Computed values

Within r2SCAN, the fcc Al(111)/N-terminated NaCl-type TiN(111) (7 atomic layers)/fcc Al(111) stack (in bottom-up order, at most 3.7% strain, no twist between close-packed rows, electrodes mutually aligned) (remark: an idealized interface) is found to have an areal Bader charge density of the bottom Al of 21.0 e/nm², a TiN net Bader charge per unit interface area of -42.0 e/nm² and a top Al net Bader charge per unit interface area of 21.0 e/nm².